Calculated properties

| formula | space group | expt. | theory | result |
|---|---|---|---|---|
| Ba2SrNpO6 | P21/c | Ba2SrNpO6 (phase not stated): formation enthalpy -3122.5 kJ/mol (298.15 K) | DFT-r2SCAN | energy above hull 0.0 meV/atom; cohesive energy 5.98 eV/atom; density 6.71 g/cm³; formation energy with spin-orbit coupling -3.286 eV/atom |
| Cu2MnSnSeS3 | Cm | - | DFT-r2SCAN | mean spins with what they induce (Mn) 5 μB |
| MgCo8 | I4/mmm | - | DFT-r2SCAN | unscreened plasma energy of free electrons 5.51 eV; least unscreened plasma energy over polarisations 5.33 eV; lowest plasmon 11.76 eV; plasmonic quality −ε1/ε2 at 633 nm 0.40; sunlight absorbed by an opaque piece 31 %; daylight through a 10 nm film 20 % |
| Na2ErYTe4 | P2/m | - | r2SCAN+rVV10 | mean Bader basin volume (Na) 10.0 Å³; mean Bader basin volume (Er) 16.9 Å³; mean Bader basin volume (Y) 16.3 Å³; mean Bader basin volume (Te) 48.3 Å³ |